Within r2SCAN+rVV10, Y4SnBiSe2 (P2/m) is found to have a formation energy of -1.53 eV/atom.
MgZrIn2 (I4/mmm) was studied in r2SCAN, where its field gradient Vzz (Mg) equals 1.20 ×10²¹ V/m², its field gradient's asymmetry (Mg) equals 0.07, its quadrupole coupling size (Mg) equals 5.78 MHz, its highest NQR line (Mg) equals 1.73 MHz, its field gradient Vzz (Zr) equals 0.75 ×10²¹ V/m² and its field gradient's asymmetry (Zr) equals 0.00.
Within r2SCAN, Ca5Te3O14 (Cmce, #64) is found to have a mean Bader basin volume (Ca) of 11.9 Å³, a mean Bader basin volume (Te) of 8.6 Å³ and a mean Bader basin volume (O) of 14.2 Å³.
Cs2AgPdCl5 (P4/mmm, #123) was studied in r2SCAN+rVV10, where its mean Bader basin volume (Cs) equals 36.7 Å³, its mean Bader basin volume (Ag) equals 18.4 Å³, its mean Bader basin volume (Pd) equals 24.5 Å³ and its mean Bader basin volume (Cl) equals 28.6 Å³.
C12H12CuN2O2S (P-1, #2) was studied in r2SCAN+rVV10, where its mean Bader charge (N) equals -1.38 e, its mean Bader charge (H) equals 0.06 e, its mean Bader charge (Cu) equals 1.20 e, its mean Bader charge (C) equals 0.25 e, its mean Bader charge (O) equals -1.15 e and its mean Bader charge (S) equals 0.18 e.
Within r2SCAN, CuTaVS4 (Imma, #74) is found to have a states at the Fermi level per eV per atom of its element (Cu 3d) of 0.12, a states at the Fermi level per eV per atom of its element (Ta 5d) of 0.36, a states at the Fermi level per eV per atom of its element (V 3d) of 1.27 and a states at the Fermi level per eV per atom of its element (S 3p) of 0.12.
Within r2SCAN+rVV10, Rb2KGaBi2 (Ibam, #72) is found to have a nearest neighbours (Ga–Bi) of 2.84 Å, a nearest neighbours (K–Bi) of 3.52 Å and a nearest neighbours (Rb–Bi) of 3.60 Å.
Within r2SCAN+U, Sr2FeSbO6 (I4/m) is found to have a density of 5.98 g/cm³.
CsCuS4 (P-1) was studied in r2SCAN+rVV10, where its mean electron effective mass equals 0.87 m_e.
Within r2SCAN, Y2Au3GaAl4 (P-4m2, #115) is found to have an electrons per atom (filled shells, Ga 4p) of 2.4, a band centre from the Fermi level (filled shells, Ga 4p) of -3.68 eV, an electrons per atom (filled shells, Al 3p) of 2.4 and a band centre from the Fermi level (filled shells, Al 3p) of -3.48 eV.
Within r2SCAN, Ca2Mg3Sn4 (Cmce, #64) is found to have a formation energy of -0.36 eV/atom.
Cs2Hg(NO3)2 (C2/m) was studied in r2SCAN, where its calculated least direct gap with spin-orbit coupling equals 3.66 eV.
Sr3MgO (Pm-3m) was studied in r2SCAN+rVV10, where its shear modulus equals 19.4 GPa, its Young's modulus equals 49.0 GPa, its Poisson ratio equals 0.26, its density equals 3.42 g/cm³, its hydrostatic bulk modulus equals 34.6 GPa and its universal anisotropy index equals 1.7.
Within r2SCAN, BaSrCa2In2 (P-3m1) (remark: metallic, and in good metals electrons carry most of the heat) is found to have a bulk over shear modulus of 1.61, a longitudinal sound speed of 3.01 km/s, a transverse sound speed of 1.75 km/s, a mean sound speed of 1.95 km/s, a Debye temperature of 173 K and a minimum lattice thermal conductivity of 0.33 W/(m K).
Within r2SCAN, ScZr2Ga6 (P6/mmm, #191) is found to have a nearest neighbours (Ga–Ga) of 2.36 Å, a nearest neighbours (Sc–Ga) of 3.00 Å and a nearest neighbours (Zr–Ga) of 3.00 Å.
Within r2SCAN, HfTiPdCu (P4mm, #99) is found to have a unscreened plasma energy of free electrons of 4.13 eV, a least unscreened plasma energy over polarisations of 3.92 eV, a lowest plasmon of 12.26 eV, a sunlight absorbed by an opaque piece of 42 %, a daylight through a 10 nm film of 17 % and a width of hyperbolic range of 0.00 eV.